First-principles data

compound; space group; case; method; remark; result
SnGdO; P4/nmm; -; PBEsol+SOC; -; "electronic DOS in a window of about ±0.2 eV centered on the Fermi energy 0.227 states/eV per atom; maximum local spin moment 6.723 μB; maximum on-site orbital magnetic moment (absolute value) 0.025 μB"
InCuPt₂; Fm-3m; -; HSEsol; without LO-TO splitting; highest Γ-point phonon frequency 187 cm^-1
SnMgCuNaSe₄; I-4; -; PET-MAD-S 1.6 (machine-learned potential); -; "isotropic shear modulus μ (Hill approximation) 12.61 GPa; Hill-averaged Young's modulus 34.47 GPa; elastic modulus C11 52.32 GPa; elastic modulus C12 37.73 GPa; elastic modulus C13 37.92 GPa; elastic modulus C33 57.51 GPa"
Sn₂PtPdS₈; P-1; ε_biax = +3.6% in the (100) plane; r²SCAN+D3(BJ); -; "E_strained − E_unstrained 29.25 meV per atom; mean biaxial stress (tension positive) 6.033 GPa"